Task: estimate the DFT-r2SCAN result for Sr2Lu6O11 (Pm).
Answer: calculated band gap 3.43 eV

Task: estimate the r2SCAN+rVV10 result for LuO(SH) (P4/nmm).
Answer: calculated band gap 3.24 eV

Task: estimate the DFT-PBE result for LaOs5B4 (P2/m).
Answer: calculated band gap 0.00 eV

Q: What does DFT-PBE give for K3NaSe (Pm-3m)?
A: The calculated band gap is 0.00 eV.

Task: estimate the DFT-HSE06 result for RbPbCl3 (Pnma).
Answer: calculated band gap 4.52 eV

Q: What does DFT-PBE give for K3Nb3O6(BO3)2 (P31m)?
A: The calculated band gap is 2.62 eV.

Q: What does DFT-r2SCAN give for LiTlF4 (I41/a)?
A: The calculated band gap is 3.38 eV.

Task: estimate the DFT-HSE06 result for PdSnF8 (I4/mmm).
Answer: calculated band gap 2.00 eV

Task: estimate the DD-r2SCANH with spin-orbit coupling result for rock-salt SrO (Fm-3m).
Answer: calculated band gap 6.11 eV
Experimentally, SrO (Fm-3m) has a band gap of 6.0 eV.

Q: What does DFT-HSE06 give for Ca5Y4O11 (C2/m)?
A: The calculated band gap is 5.08 eV.

Task: estimate the evGW0 result for HfZr2O6 (P4_2/nmc).
Answer: calculated band gap 6.37 eV

Task: estimate the DFT-r2SCAN result for KSmAu4 (F-43m) (remark: 4f levels left out).
Answer: calculated band gap 0.00 eV